DFT results

At the DFT (r2SCAN) level, Ti5Si4 (Pnma) shows a volume of 15 Å³/atom.